Simulation summary

r2SCAN+rVV10 predicts that CaPtP (P-6m2) has a share of sunlight that a flat surface absorbs of 46 %, a plasmonic quality −ε1/ε2 at 633 nm of 0.99 and a reflectance at 633 nm of 59 %. r2SCAN meta-GGA predicts that Sn<sub>4</sub>AgAs<sub>4</sub>P (R-3m, #166) has a share of sunlight that a flat surface absorbs of 32 %, a plasmonic quality −ε1/ε2 at 633 nm of 0.15, a reflectance at 633 nm of 66 %, a transmittance of daylight through a film 10 nm thick of 10 %, a contrast of the reflectance between polarisations at 633 nm of 6 points and a mean ε2 of the transitions between bands from 800 to 2500 nm of 29.1.